Calculated properties

- amorphous In-Ga-Zn oxide (In:Ga:Zn = 2:1:2), In atom (bonded to 5 O; to 4 O without the defect; 2.66 Å from the defect) at interstitial H (charge -1; as a hydroxyl; nearest metals Zn at 2.5 Å, In at 2.7 Å, In at 2.8 Å, In at 3.0 Å and Zn at 3.1 Å): DFT (r2SCAN) (remark: not checked against measurements; a learned potential made the glass; metals trap two of the electrons, and in HSE06 such forms are almost never as stable as charge +1; includes a lasting rearrangement of the glass; without the cell's charged background, about 0.2 eV higher per unit of positive charge; with the core hole its sign may differ) In 1s binding energy shift without final-state effects, relative to the In average in the defect-free film -0.25 eV, In 1s BE shift (initial state only, same atom, defective minus pristine) -0.41 eV
- low-density amorphous InGaZnO₄ (5.24 g/cm³), O atom (bonded to 2 Ga and 1 Zn; 3.45 Å from the defect) at interstitial H (charge +1; as a hydroxyl; nearest metals Zn at 2.5 Å, In at 2.7 Å, Zn at 3.0 Å, Zn at 3.1 Å and Ga at 3.4 Å): DFT (r2SCAN) (remark: such values missed their lab check; a learned potential made the glass; includes a lasting rearrangement of the glass; the sign means little, as η is near 1) ¹⁷O quadrupole coupling constant (C_Q) -5.05 MHz, electric field gradient asymmetry parameter 0.92
- (001)-oriented polar orthorhombic Hf₀.₅Zr₀.₅O₂ (space group Pca2_1) between short-circuited (110)-oriented molybdenum electrodes, 8 cation planes thick, ordered alloy, bcc Mo strained to fit the film, abrupt single-domain model, polarization counted from cubic fluorite, with Ru in place of the metal of the electrode's first plane at its top interface, polarized away from the top interface, at the interface that the polarization points toward: r²SCAN+rVV10 (remark: not checked against measurements; the film reconstructed here) areal density of Zr(film)–Mo(electrode) contacts 13.9 per nm², shortest Zr(film)–Mo(electrode) distance 2.81 Å, average Zr(film)–Mo(electrode) bond length 3.19 Å
- clean anatase TiO₂ (101) slab, reaction Ti* + NbCl5(g) → [1 Nb in Ti's place, with 1 Cl adsorbed]* + TiCl4(g) at a top Ti atom (originally bonded to 5 O), surface unit cell of 1.55 nm²: HSE06-D3(BJ)//r²SCAN+rVV10 (remark: not checked against measurements) reaction energy of the conversion -0.96 eV
- amorphous mixed oxide of indium, gallium and zinc in the atomic proportions 10:1:1, O atom (bonded to 4 In; 3.54 Å from the defect) at interstitial H (charge +1; as a hydroxyl; nearest metals Zn at 2.5 Å, In at 2.7 Å, In at 2.8 Å, In at 2.8 Å and In at 3.4 Å): DFT (r2SCAN) (remark: such values missed their lab check; a learned potential made the glass) ¹⁷O quadrupole coupling constant (C_Q) 1.58 MHz, electric field gradient asymmetry parameter 0.89
- bare Ta(110) substrate, ordered monolayer of the thiol C12H23F3S (R-SH → RS* + ½ H2, R = 12,12,12-trifluorododecyl), molecules packed at 3.72 per nm², 2 to a cell: rev-vdW-DF2 (remark: this kind of calculation missed its lab check; such changes were mostly too negative) work function change upon coating -1.17 eV
- gaseous PtOCl2, name: dichlorooxoplatinum: G0W0@ωB97X-D3(BJ)//ωB97X-D3(BJ) (remark: not checked against measurements; a ground state's spin is unsure) binding energy of the occupied level numbered 19 from the HOMO, degenerate sets counted once 15.7 eV, binding energy of the occupied level numbered 20 from the HOMO, degenerate sets counted once 16.3 eV, binding energy of the occupied level numbered 21 from the HOMO, degenerate sets counted once 16.8 eV, binding energy of the occupied level numbered 22 from the HOMO, degenerate sets counted once 17.2 eV, binding energy of the occupied level numbered 23 from the HOMO, degenerate sets counted once 17.3 eV, binding energy of the occupied level numbered 24 from the HOMO, degenerate sets counted once 25.2 eV
- β-trisilicon tetranitride, B_Si–Mg_Si, charge 0, spin 1/2, about C1 symmetry, nucleus: N with 1 N at 1.44 Å, 1 Si at 1.85 Å and 1 Mg at 2.06 Å, with the most spin: hybrid DFT (HSE06) ¹⁴N isotropic hyperfine coupling constant 35.7 MHz, dipolar hyperfine coupling T of ¹⁴N (A∥ = A_iso + 2T) 38.7 MHz, CQ(¹⁴N) -6.14 MHz, asymmetry parameter η 0.31, integrated spin magnetization in the atom's Voronoi volume 0.737 electrons, local s-channel spin population (PAW-sphere projection) 0.022 electrons